DFT results

Sc$_{2}$InAl (#225); r²SCAN; ρ$_{calc}$: 4.62 g/cm3; E$_{hull}$ (compound itself excluded from the hull): 54 meV atom⁻¹; cohesive energy: 3.97 eV/atom; electronic DOS g(E$_{F}$): 0.46 per eV per atom
yttrium pentaphosphide (#11); r²SCAN; ρ$_{calc}$: 3.30 g/cm3; cohesive energy: 4.16 eV/atom
Na$_{2}$Li$_{3}$CuO$_{4}$ (#12); r²SCAN; ρ$_{calc}$: 2.96 g/cm3; E$_{hull}$ (compound itself excluded from the hull): 42 meV atom⁻¹; cohesive energy: 3.75 eV/atom
CuFeSiO$_{4}$ (#74); r2SCAN+U; ρ$_{calc}$: 5.02 g/cm3; E$_{hull}$ (compound itself excluded from the hull): 122 meV atom⁻¹